When Sr$_{2}$Ga$_{2}$O$_{5}$ [Pbca, #61] is calculated with Boltzmann equation in r2SCAN, the relative coherence contribution to the lattice thermal conductivity at 300 K (BTE, r2SCAN) is 24.04 % and the mean phonon Γ/ω (r2SCAN, 300 K) is 3.1 %.

We ran DFT (r2SCAN) on GaAl$_{3}$N$_{4}$ [Pm, #6] and found that its aa component of the lattice thermal conductivity tensor at 300 K (BTE with r2SCAN force constants) is 123.23 W/(m K), its phonon thermal conductivity along b at 300 K from r²SCAN Boltzmann transport calculations is 174.71 W/(m K), its c-axis lattice thermal conductivity at 300 K from the Boltzmann transport equation with r2SCAN is 130.76 W/(m K), its phonon mean-free-path at a normalised accumulated thermal conductivity of 0.5 at 300 K (Peierls–Boltzmann equation, r²SCAN) is 519.3 nm, its isotopically pure average lattice thermal conductivity at 300 K (r2SCAN, BTE) is 148.48 W/(m K) and its Γ$_{4ph}$/Γ$_{total}$ of heat-carrying phonons at 300 K (r2SCAN, BTE) is 2.0 %.

When Ga$_{5}$P$_{3}$Te$_{3}$ [Cm, #8] (temperature: 300, grain: 20) is calculated with hybrid DFT (HSE06), the highest principal lattice thermal conductivity at 300 K from the Peierls–Boltzmann equation with the HSE06 hybrid functional is 10.73 W/(m K), the average isotopically pure lattice thermal conductivity at 300 K (BTE, HSE06) is 9.94 W/(m K), the 4-phonon scattering normalised by total scattering for heat-transporting modes at 300 K (phonon Boltzmann equation, HSE06 hybrid DFT) is 6.4 %, the κ-weighted median phonon MFP (HSE06, BTE, 300 K) is 127.4 nm, the a-axis lattice thermal conductivity at 300 K (BTE, HSE06) is 10.68 W/(m K) and the HSE06 phonon thermal conductivity in the b direction at 300 K from Boltzmann transport theory is 9.34 W/(m K).

We ran r2SCAN+rVV10 on Y$_{5}$Cu$_{2}$Te$_{2}$ [Cmce, #64] and found that its enthalpy of formation is -0.80 eV/atom.

When the (001) surface of Pd8Sn2Ge [P4/mmm] is calculated with DFT (r2SCAN), the γ$_{surf}$ is 1.47 J m⁻².

When TiP3O9 [Cc] is calculated with DFT (r2SCAN) (remark: the magnetic order is undecided), the net magnetic moment μ is 0.08 μ_B/atom.

When La$_{2}$Ni$_{2}$Cd$_{3}$ [Cmmm, #65] is calculated with DFT (r2SCAN), the enthalpy of formation is -0.27 eV/atom.

When α-gallium germanium telluride is calculated with TASK, the calculated E$_{g}$^dir − E$_{g}$ (TASK) is 0.00 eV.

We ran DFT (r2SCAN) on Fe5Ir4 [I4/mmm] and found that its spectrally averaged (400–700 nm) volume-normalised absorption of a small nanosphere in water is 8.8 μm² per μm³.

We ran optB86b-vdW on LiSb2Te4 [R-3m] and found that its average volume per atom is 29.6 Å^3/atom.

We ran HSE06 with spin-orbit coupling where it matters, at 300 K on PbTi$_{3}$O$_{7}$ [P2$_{1}$/m, #11] and found that its hole density-of-states effective mass (HSE06) is 4.46 m₀ and its electron density-of-states effective mass (HSE06) is 6.84 m₀.

When NaB$_{6}$ [Pm-3m, #221] is calculated with DFT (r2SCAN), the average volume per atom is 10.2 Å^3/atom.